Calculated properties

crystal  symmetry  case  functional  remark  result
Ca6IrAg5  C2/m  -  r2SCAN  -  density of states within about 0.4 eV of the Fermi level 0.545 states/eV per atom
Sr5Ga2Sb  Fmmm  -  r2SCAN  -  density of states within about 0.4 eV of the Fermi level 0.806 states/eV per atom
MgLa2Ni4Ge3  P-4m2  neutral Ge interstitial, 30-atom cell  HISS  doubtful: a label or description may not fit the structure that was computed  density of states within about 0.4 eV of the Fermi level 0.397 states/eV per atom
ZrRuFeSn  P-43m  -  PBEsol  -  density of states within about 0.4 eV of the Fermi level 0.353 states/eV per atom
Ta4Re3Ir  Pmmm  -  PBEsol  -  density of states within about 0.4 eV of the Fermi level 0.620 states/eV per atom; shear modulus (Hill average) 126.1 GPa; Young's modulus (Hill average) 331.7 GPa; highest zone-centre vibration of the computed cell 209.0 cm⁻¹; Poisson's ratio (Hill average) 0.315; longitudinal speed of sound in a polycrystal 4.929 km/s
Ag9ZnIn2  P4/mmm  neutral In-on-Ag antisite defect (site 3 of 4), calculated in a cell of 24 atoms  HSE06  -  density of states within about 0.4 eV of the Fermi level 0.237 states/eV per atom
Mn2Fe5Co  R3m  -  PBEsol  -  density of states within about 0.4 eV of the Fermi level 1.575 states/eV per atom
Pd3AuBi2Sb6  R-3  neutral Bi-on-Au antisite defect, calculated in a cell of 48 atoms  SCAN+rVV10  -  density of states within about 0.4 eV of the Fermi level 0.400 states/eV per atom
Pd3In  Pm-3m  -  HSEsol  -  density of states within about 0.4 eV of the Fermi level 0.538 states/eV per atom
rhombohedral Sb  R-3m  -  HSE06  -  density of states within about 0.4 eV of the Fermi level 0.099 states/eV per atom
BaBi4O6Br2  I4/mmm  neutral O self-interstitial, calculated in a cell of 26 atoms  r2SCAN+D3(BJ)  -  density of states within about 0.4 eV of the Fermi level 0.156 states/eV per atom
Nb2VCN2  P3m1  neutral vanadium vacancy (next to 3 C and 3 N), calculated in a cell of 48 atoms  r2SCAN  -  density of states within about 0.4 eV of the Fermi level 0.387 states/eV per atom
Y4P3Se  I4/mmm  Hf dopant on an Y site (next to 5 P and 1 Se), site fraction 1/16  HSE06  -  density of states within about 0.4 eV of the Fermi level 0.215 states/eV per atom
Heusler MnFe2Al  Fm-3m  -  r2SCAN  not the ground state  density of states within about 0.4 eV of the Fermi level 0.833 states/eV per atom; spin polarisation near the Fermi level -43.81 %; largest spin moment on one atom 2.626 μB
Ti2WAl  Fm-3m  Zr dopant on a Ti site, site fraction 1/16  TM  -  density of states within about 0.4 eV of the Fermi level 0.667 states/eV per atom
Nb2GaC MAX phase  P63/mmc  Bi substituting for Nb, 1 in 16  r2SCAN+SOC  -  density of states within about 0.4 eV of the Fermi level 0.411 states/eV per atom
Ir3Si  I4/mcm  Cd substituting for Ir (12-fold site), 4.17% Cd  MS-PBEl  -  density of states within about 0.4 eV of the Fermi level 0.508 states/eV per atom
RuO2  Pa-3  Sr dopant on a Ru site, site fraction 1/8  vdW-DF-cx  -  density of states within about 0.4 eV of the Fermi level 0.631 states/eV per atom
Ti5Pt3  Cmmm  neutral Pt vacancy (next to 4 Pt and 8 Ti), calculated in a cell of 32 atoms  HSE06  -  density of states within about 0.4 eV of the Fermi level 0.846 states/eV per atom
Ca2MgAu4Ga3  P-4m2  Cu substituting for Au (site 1 of 3), 1 in 16  SOGGA11  -  density of states within about 0.4 eV of the Fermi level 0.467 states/eV per atom
Zr2PdAu  P4/mmm  -  LDA  -  density of states within about 0.4 eV of the Fermi level 1.016 states/eV per atom
In2Cu2BiSb  P-4m2  -  r2SCAN  doubtful  density of states within about 0.4 eV of the Fermi level 0.465 states/eV per atom
ordered Mg0.5Zn0.5Sc  Fm-3m  Li dopant on a Zn site, site fraction 1/8  TM  -  density of states within about 0.4 eV of the Fermi level 0.959 states/eV per atom
AlB2NSb2  Cm  -  HISS  doubtful: the average over energy may be far from the value at the Fermi level itself, and can even change the other way  density of states within about 0.4 eV of the Fermi level 0.024 states/eV per atom